First-principles data

| Crystal | System | Method | Remark | Result |
|---|---|---|---|---|
| hydroxylated wurtzite ZnO(0001), with 5.6 bridging OH per nm², after replacing 3.7 OH per nm² by F | reaction OH(surface) + 1/2 F2(g) → F(surface) + 1/2 O2(g) + 1/2 H2(g), 1.08 nm² cell | HSE06//r2SCAN+rVV10 | not checked against measurements; the polar slab has an unscreened field | cumulative average reaction energy up to this coverage, starting from zero -0.75 eV |
| F adsorbed on clean Mo(110), coverage 21.5 nm⁻² | reaction F(g) → F(surface), A = 0.84 nm² per surface cell | r2SCAN+rVV10 | this method missed its lab check; a rebuilt layer, which a real surface needn't reach | cumulative average reaction energy up to this coverage, starting from zero -4.71 eV |
| monolayer MoS2, after replacing 5.7 S per nm² by O | reaction S(surface) + H2O(g) → O(surface) + H2S(g), 1.40 nm² cell | rev-vdW-DF2//r2SCAN+rVV10 | not checked against measurements | cumulative average reaction energy up to this coverage, starting from zero 1.22 eV; incremental reaction energy, averaged from 2.9 per nm² up to this coverage 1.29 eV |
| HF-treated amorphous InGaZnO4 (bare before treatment, 12.0 HF/nm² adsorbed) | reaction HF(g) → HF(surface, split or whole), A = 1.16 nm² per surface cell | rev-vdW-DF2//r2SCAN+rVV10 | not checked against measurements; a rebuilt layer, which a real surface needn't reach; one patch of a glass that a learned potential made | cumulative average reaction energy up to this coverage, starting from zero -1.24 eV; incremental reaction energy, averaged from 7.7 per nm² up to this coverage -0.92 eV |
| N adsorbed on clean Cu(100), coverage 1.0 nm⁻² | reaction 1/2 N2(g) → N(surface), A = 1.01 nm² per surface cell | rev-vdW-DF2//r2SCAN+rVV10 | r2SCAN+rVV10 missed its lab check | cumulative average reaction energy up to this coverage, starting from zero 0.48 eV |
| AlN(10-10), with one OH on each top Al and one H on each top N, after replacing 6.5 OH per nm² by F | reaction OH(surface) + HF(g) → F(surface) + H2O(g), A = 0.93 nm² per surface cell | RPBE//r2SCAN+rVV10 | not checked against measurements; the starting surface has a lower form | cumulative average reaction energy up to this coverage, starting from zero -0.53 eV; incremental reaction energy, averaged from 4.3 per nm² up to this coverage -0.54 eV |
| hydroxylated monoclinic HfO2(001) with a bridging OH coverage of 7.6 per nm², in which 0.9 OH per nm² have been replaced by F | reaction OH(surface) + 1/2 F2(g) → F(surface) + 1/2 O2(g) + 1/2 H2(g), A = 1.05 nm² per surface cell | rev-vdW-DF2//r2SCAN+rVV10 | not checked against measurements | cumulative average reaction energy up to this coverage, starting from zero -0.72 eV |
| Br adsorbed on clean Ru(0001), coverage 15.9 nm⁻² | reaction 1/2 Br2(g) → Br(surface), A = 0.76 nm² per surface cell | RPBE//r2SCAN+rVV10 | r2SCAN+rVV10 missed its lab check; a rebuilt layer, which a real surface needn't reach | cumulative average reaction energy up to this coverage, starting from zero -0.61 eV; incremental reaction energy, averaged from 11.9 per nm² up to this coverage 0.23 eV |
| initially clean, siloxane-capped alpha-quartz SiO2(0001) after adsorption of 4.9 × 10¹⁴ HCl molecules/cm² | reaction HCl(g) → HCl(surface, split or whole), A = 1.44 nm² per surface cell | RPBE//r2SCAN+rVV10 | not checked against measurements; a rebuilt layer, which a real surface needn't reach | cumulative average reaction energy up to this coverage, starting from zero -0.43 eV; incremental reaction energy, averaged from 3.5 per nm² up to this coverage -0.24 eV |
| Cl adsorbed on clean Ir(111), coverage 15.7 nm⁻² | reaction 1/2 Cl2(g) → Cl(surface), A = 0.76 nm² per surface cell | RPBE//r2SCAN+rVV10 | r2SCAN+rVV10 missed its lab check; a rebuilt layer, which a real surface needn't reach | cumulative average reaction energy up to this coverage, starting from zero -0.67 eV; incremental reaction energy, averaged from 11.8 per nm² up to this coverage -0.26 eV |
| rearranged form of bare β-Ga2O3(010), after replacing 10.2 O per nm² by S | reaction O(surface) + 1/2 S2(g) → S(surface) + 1/2 O2(g), A = 1.37 nm² per surface cell | rev-vdW-DF2//r2SCAN+rVV10 | not checked against measurements; a rebuilt layer, which a real surface needn't reach | cumulative average reaction energy up to this coverage, starting from zero 1.07 eV |
| Cl adsorbed on clean Ag(111), coverage 1.2 nm⁻² | reaction HCl(g) → Cl(surface) + 1/2 H2(g), A = 0.86 nm² per surface cell | rev-vdW-DF2//r2SCAN+rVV10 | r2SCAN+rVV10 missed its lab check | cumulative average reaction energy up to this coverage, starting from zero -0.79 eV |
| N adsorbed on clean Al(110), coverage 13.3 nm⁻² | reaction 1/2 N2(g) → N(surface), A = 0.90 nm² per surface cell | rev-vdW-DF2//r2SCAN+rVV10 | r2SCAN+rVV10 missed its lab check; a rebuilt layer, which a real surface needn't reach | cumulative average reaction energy up to this coverage, starting from zero -2.20 eV; incremental reaction energy, averaged from 8.9 per nm² up to this coverage -2.72 eV |
| Si0.5Ge0.5(100)-(2×1) bearing one H on each dimer atom, following adsorption of 1.6 HCl per square nanometre | reaction HCl(g) → HCl(surface, split or whole), A = 1.23 nm² per surface cell | RPBE//r2SCAN+rVV10 | r2SCAN+rVV10 missed its lab check on metals; a rebuilt layer, which a real surface needn't reach; one random arrangement of the alloy | cumulative average reaction energy up to this coverage, starting from zero -0.44 eV; incremental reaction energy, averaged from 0.8 per nm² up to this coverage -0.39 eV |
| Cl adsorbed on clean Pt(110), coverage 18.4 nm⁻² | reaction Cl(g) → Cl(surface), A = 0.87 nm² per surface cell | rev-vdW-DF2//r2SCAN+rVV10 | r2SCAN+rVV10 missed its lab check; a rebuilt layer, which a real surface needn't reach; its electronic state is in doubt; r2SCAN+rVV10's magnetism here may be an artefact | cumulative average reaction energy up to this coverage, starting from zero -2.51 eV |
| initially clean Ge(100)-p(2×2) with buckled dimers after adsorption of 1.6 Br atoms per nm² | reaction 1/2 Br2(g) → Br(surface), A = 1.28 nm² per surface cell | HSE06//r2SCAN+rVV10 | r2SCAN+rVV10 missed its lab check on metals | cumulative average reaction energy up to this coverage, starting from zero -1.84 eV |
| initially bare (100)-oriented MgO after a surface uptake of 2.8 × 10¹⁴ HBr/cm² | reaction HBr(g) → HBr(surface, split or whole), A = 1.41 nm² per surface cell | r2SCAN+rVV10 | not checked against measurements; a rebuilt layer, which a real surface needn't reach | cumulative average reaction energy up to this coverage, starting from zero -1.47 eV; incremental reaction energy, averaged from 0.7 per nm² up to this coverage -1.46 eV |
| β-Si3N4(10-10) slab with 2.3 HCl adsorbed per nm² of its initially bare face | reaction HCl(g) → HCl(surface, split or whole), A = 1.32 nm² per surface cell | (RPA+rSE)@PBEsol//r2SCAN+rVV10 | not checked against measurements; a rebuilt layer, which a real surface needn't reach | cumulative average reaction energy up to this coverage, starting from zero -4.13 eV |
| reconstructed, F-bearing fluorinated monoclinic ZrO2(-111) after substitution of F for O (3.0 O sites per nm², 2 F per site) | reaction O(surface) + 2 HF(g) → 2 F(surface) + H2O(g), A = 1.33 nm² per surface cell | HSE06//r2SCAN+rVV10 | not checked against measurements; a rebuilt layer, which a real surface needn't reach | cumulative average reaction energy up to this coverage, starting from zero -1.13 eV; incremental reaction energy, averaged from 2.3 per nm² up to this coverage -0.76 eV |
| initially clean Si(100)-p(2×2) with buckled dimers after adsorption of 13.5 H atoms per nm² | reaction H(g) → H(surface), A = 1.18 nm² per surface cell | HSE06//r2SCAN+rVV10 | r2SCAN+rVV10 missed its lab check on metals; a rebuilt layer, which a real surface needn't reach | cumulative average reaction energy up to this coverage, starting from zero -2.82 eV |
| initially bare amorphous Al2O3, after replacing 2.7 O per nm² by 2 F each | reaction O(surface) + 2 HF(g) → 2 F(surface) + H2O(g), 1.11 nm² cell | (RPA+rSE)@PBEsol//r2SCAN+rVV10 | not checked against measurements; a rebuilt layer, which a real surface needn't reach; one patch of a glass that a learned potential made; the slab may be too thin | cumulative average reaction energy up to this coverage, starting from zero -2.48 eV |
| GaN(0001), with OH on three in four of the top Ga atoms and H2O on the rest, after adsorbing 1.9 HF per nm² | reaction HF(g) → HF(surface, split or whole), 1.05 nm² cell | r2SCAN+rVV10 | not checked against measurements; the polar slab has an unscreened field; the starting surface has a lower form | cumulative average reaction energy up to this coverage, starting from zero -1.19 eV; incremental reaction energy, averaged from 1.0 per nm² up to this coverage -1.07 eV |
| F adsorbed on clean W(110), coverage 3.5 nm⁻² | reaction HF(g) → F(surface) + 1/2 H2(g), A = 0.85 nm² per surface cell | rev-vdW-DF2//r2SCAN+rVV10 | r2SCAN+rVV10 missed its lab check | cumulative average reaction energy up to this coverage, starting from zero -1.21 eV |
| fluorinated rutile SnO2(110), with 4.7 terminal F and 4.7 bridging F per nm², after replacing 3.1 O per nm² by 2 F each | reaction O(surface) + 2 HF(g) → 2 F(surface) + H2O(g), 1.29 nm² cell | HSE06//r2SCAN+rVV10 | not checked against measurements; a rebuilt layer, which a real surface needn't reach; sensitive to the slab's thickness | cumulative average reaction energy up to this coverage, starting from zero -0.27 eV; incremental reaction energy, averaged from 2.3 per nm² up to this coverage -0.60 eV |
| S/RuAl(110) with 4.0 S atoms nm⁻² adsorbed on the originally clean surface | reaction H2S(g) → S(surface) + H2(g), A = 1.00 nm² per surface cell | RPBE//r2SCAN+rVV10 | r2SCAN+rVV10 missed its lab check; r2SCAN+rVV10's magnetism here may be an artefact | cumulative average reaction energy up to this coverage, starting from zero -1.74 eV |
| diamond(100)(2×1) + 19.8 F/nm², adsorbed on the bare symmetric-dimer surface | reaction F(g) → F(surface), A = 1.01 nm² per surface cell | HSE06//r2SCAN+rVV10 | r2SCAN+rVV10 missed its lab check on metals; a rebuilt layer, which a real surface needn't reach; r2SCAN+rVV10's magnetism here may be an artefact; this coverage is unstable against its neighbours, or a lower structure was missed | cumulative average reaction energy up to this coverage, starting from zero -3.79 eV |
| H-covered bixbyite In2O3(111) (10.1 H/nm², initially bare) | reaction H(g) → H(surface), A = 1.78 nm² per surface cell | rev-vdW-DF2//r2SCAN+rVV10 | not checked against measurements; a rebuilt layer, which a real surface needn't reach; electrons probably enter the slab's conduction band, so it's sensitive to the cell and method | cumulative average reaction energy up to this coverage, starting from zero -2.74 eV |
| Cl/TiN(100) with 2.8 Cl atoms nm⁻² adsorbed on the originally clean surface | reaction HCl(g) → Cl(surface) + 1/2 H2(g), A = 0.71 nm² per surface cell | rev-vdW-DF2//r2SCAN+rVV10 | not checked against measurements | cumulative average reaction energy up to this coverage, starting from zero -1.55 eV |
| initially bare CoSi2(111), ending in a Si-Co-Si trilayer, after adsorbing 8.2 H per nm² | reaction H(g) → H(surface), A = 1.10 nm² per surface cell | r2SCAN+rVV10 | not checked against measurements | cumulative average reaction energy up to this coverage, starting from zero -2.89 eV |